Compound & Symmetry & Case & Method & Upper cut-off frequency enclosing 50% of the integrated spectral thermal conductivity κ(ω) for 100 nm grains [cm^-1] & Upper cut-off frequency enclosing 90% of the integrated spectral thermal conductivity κ(ω) for 100 nm grains [cm^-1] \\
\hline
Cr4SiSe8 & No. 216 & at 300 K & r2SCAN & 50 & 115 \\
Zr2Pd2GaSb & No. 122 & at 600 K & r2SCAN & 79 & 141 \\
Ba4Nb2WO12 & No. 160 & at 600 K & r2SCAN & 58 & 324 \\
HfV2O6 & No. 12 & at 300 K & r²SCAN+U & 78 & 399 \\
Ba6HfO8 & Fm-3m & at 300 K & r2SCAN & 58 & 299 \\
MgInCrO4 & No. 91 & at 600 K & r²SCAN+U & 75 & 201 \\
La6Al2GeS14 & P3 & at 300 K & r2SCAN & 39 & 83 \\
CuPdP2O7 & No. 15 & at 300 K & r2SCAN & 64 & 212 \\
TmCuW2O8 & No. 13 & at 300 K & r2SCAN & 59 & 357 \\
ScTiSbO6 & No. 163 & at 300 K & r2SCAN & 93 & 272 \\
Cs3AuGe4 & Pmmn & at 300 K & r2SCAN & 23 & 58 \\
farringtonite (Mg3(PO4)2) & - & at 300 K & r2SCAN & 104 & 220 \\